Computed values

A ruthenium substitutional on iridium (RuIr) in IrNi₂Zn₄ [I4/mmm] (site fraction 1/4) was studied in r2SCAN, where its N(E) within ~0.4 eV of EF equals 0.353 states/eV per atom.

MoNi₄Si₆W [Pm] was studied in optPBE-vdW, where its E_form equals -0.35 eV atom⁻¹.

the BeTe₄Zn₃(100) surface [I-42m] (t_film = 6.0 Å) was studied in r2SCAN, where its E_vac − E_VBM equals 5.43 eV.

Within r²SCAN+D3(BJ), Pb substituting for Bi in SrBi2O4 [R-3m] (1 in 8) is found to have an energy of substitution of 1.16 eV.